Computed values

(101̄0)-plane 180° domain wall of wz-ZnO, m-plane IDB*, +3% basal-plane biaxial strain by r2SCAN+rVV10 => avg. Zn bond length, mid-domain 1.988 Å, l_av(Zn), domain wall 1.990 Å, average Zn bond length at the saddle point of domain-wall motion 2.007 Å
(101̄0)-plane 180° domain wall of wz-Zn₀.₉₁₇Cd₀.₀₈₃O, IDB* (zigzag) domain wall, one random supercell of 216 sites, no configurational averaging by r2SCAN+rVV10 => avg. Zn bond length, mid-domain 1.970 Å, avg. Cd bond length, mid-domain 2.166 Å, l_av(Zn), domain wall 1.968 Å, l_av(Cd), domain wall 2.172 Å